When MnRhIr2 (space group P4/mmm) is calculated with r²SCAN + SOC, the orbital moments (spins along c, Mn) is 0.047 μB.
We ran r²SCAN + SOC on FeBO3 (space group Pnma) and found that its orbital moments (spins along c, Fe) is 0.016 μB and its orbital moments (spins along b, Fe) is 0.015 μB.